Computed values

Calculations on a (110)-oriented Ir₅CuAl₄ surface [#123] (8.4 Å thick film) with r2SCAN yield an average nearest-neighbor distance of 2.528 angstrom, a slab thickness between the outermost nuclei of 6.580 angstrom and a shortest interatomic distance of 2.467 angstrom.